Formula	Symmetry	Case	Method	Remark	Result
ordered Hg0.25Cd0.75S	P-43m, No. 215	(110) slab	DFT-r2SCAN	on (110), next to Cd and S	barrier to splitting gaseous H2 in r2SCAN 0.434 eV; transition-state energy for splitting H2 in r2SCAN 0.43 eV; energy of H2's fragments side by side in r2SCAN -0.29 eV
tricopper silicide	P63/mmc, No. 194	(0001) slab	DFT-r2SCAN	on (0001), next to Cu	barrier to splitting gaseous H2 in r2SCAN 0.765 eV; energy of H2's fragments side by side in r2SCAN -0.36 eV; transition-state energy for splitting H2 in r2SCAN 0.77 eV
CaNiGa4	Cmcm	(112) surface	DFT-r2SCAN	on (112), nearest to Ni	barrier to splitting gaseous H2 in r2SCAN 0.057 eV
CoNb4Ge	P4/mcc, No. 124	(100) slab	DFT-r2SCAN	on (100), with the saddle 0.49 eV below the gas	barrier to splitting gaseous H2 in r2SCAN 0 eV
SiAs4Se8	P-4, No. 81	(001) slab	DFT-r2SCAN	on (001), next to As and Se	barrier to splitting gaseous H2 in r2SCAN 1.361 eV; transition-state energy for splitting H2 in r2SCAN 1.36 eV; energy of H2's fragments side by side in r2SCAN 0.83 eV
Ga2Mg6La	P4/mmm, No. 123	(001) slab	DFT-r2SCAN	on the first side of (001), next to Mg	barrier to splitting gaseous H2 in r2SCAN 0.773 eV; energy of H2's fragments side by side in r2SCAN -0.27 eV; transition-state energy for splitting H2 in r2SCAN 0.77 eV
Co3Te8	R-3, No. 148	(10-10) slab	DFT-r2SCAN	on (10−10), next to Co and Te	barrier to splitting gaseous H2 in r2SCAN 0.602 eV; energy of H2's fragments side by side in r2SCAN 0.56 eV; transition-state energy for splitting H2 in r2SCAN 0.60 eV
ZnHg2S3	Cmc21, No. 36	(100) slab	DFT-r2SCAN	on (100), nearest to Hg and S	barrier to splitting gaseous H2 in r2SCAN 1.143 eV; energy of H2's fragments side by side in r2SCAN 0.28 eV; transition-state energy for splitting H2 in r2SCAN 1.14 eV
Pd2Dy2Ge3	Cmcm, No. 63	(010) slab	DFT-r2SCAN	on (010), next to Dy and Ge	barrier to splitting gaseous H2 in r2SCAN 0.376 eV; barrier to splitting adsorbed H2 in r2SCAN 0.63 eV; transition-state energy for splitting H2 in r2SCAN 0.38 eV; energy of H2's fragments side by side in r2SCAN -0.26 eV
Cr3S4-type Ti2FeS4	C2/m, No. 12	(001) slab	DFT-r2SCAN	on (001), next to S and Ti	barrier to splitting gaseous H2 in r2SCAN 1.418 eV; energy of H2's fragments side by side in r2SCAN 1.12 eV; transition-state energy for splitting H2 in r2SCAN 1.42 eV
MgZn3O4	Pmc21	(010) surface	DFT-r2SCAN	on (010), nearest to O and Zn	barrier to splitting gaseous H2 in r2SCAN 0.044 eV; barrier to splitting adsorbed H2 in r2SCAN 0.19 eV; transition-state energy for splitting H2 in r2SCAN 0.04 eV
Th2Si3	Imm2, No. 44	(001) slab	DFT-r2SCAN	on the Th side of (001), with the saddle 0.07 eV below the gas	barrier to splitting gaseous H2 in r2SCAN 0 eV